Simulation summary

We ran DFT-PBEsol on Nb2Mn3Al(10-10) surface (space group P63/mmc, hexagonal) (8.3 Å film) and found that its E_vac − EF is 4.3 eV.
We ran hybrid DFT (HSE06) on TiSi2-type RuAl2(010) surface (10.0 Å film) and found that its E_vac − EF is 4.8 eV.
When the (001) surface of La5P4S (space group I4/mmm) (14.9 Å film) is calculated with DFT (r2SCAN), the E_vac − EF is 3.2 eV.
When HfPdIn(10-10) surface (space group P-62m, hexagonal) (6.6 Å film) is calculated with r²SCAN+SOC, the E_vac − EF is 4.2 eV.
When VAgAl2(110) surface (space group P4/mmm, tetragonal) (5.8 Å film) is calculated with DFT-PBEsol, the E_vac − EF is 4.4 eV.
When Ta2PdAl3(10-10) surface (space group P63/mmc, hexagonal) (4.5 Å film) is calculated with DFT (r2SCAN), the E_vac − EF is 4.3 eV.
When a slab cut parallel to the (001) plane of Sr5Sn2 (about 8 Å thick, with Al for the outermost Sn) is calculated with hybrid DFT (HSE06) (remark: doubtful: this k-mesh is coarse for a metal), the E_vac − EF is 2.9 eV.
We ran hybrid DFT (HSE06) on Pd2Zn3Al2(100) surface (space group C2/m, monoclinic) (8.7 Å film) and found that its E_vac − EF is 4.4 eV.
When Sc2CoSi2(010) surface (space group C2/m, monoclinic) (3.9 Å film) is calculated with DFT-PBEsol, the E_vac − EF is 3.9 eV.
When LaScCu4(10-10) surface (space group P6/mmm, hexagonal) (11.0 Å film) is calculated with DFT (r2SCAN), the E_vac − EF is 4.0 eV.
We ran r²SCAN+D3(BJ) on the (101) surface of Mg8Bi (space group I4/mmm) (12.1 Å film) and found that its E_vac − EF is 3.6 eV.
When La3PSe2(001) surface (space group Immm, orthorhombic) (12.8 Å film) is calculated with DFT (r2SCAN), the E_vac − EF is 2.4 eV.
When a (001) film of MgYPd (about 13 Å thick (on the ordered crystal's own axes)) is calculated with AM05, the E_vac − EF is 2.4 eV.
We ran r²SCAN-L on V3CrMn(001) surface (space group Cmcm, orthorhombic) (8.1 Å film) and found that its E_vac − EF is 4.7 eV.
We ran DFT (LDA) on the (10-10) surface of Ca3CuIn3Si2 (space group P-62m) (12.5 Å film) and found that its E_vac − EF is 3.3 eV.
We ran MVS on a (001) film of Fe3Pt2 (about 9 Å thick ({100} on the underlying cubic axes), with Ru for the outermost Fe) (remark: doubtful) and found that its E_vac − EF is 4.7 eV.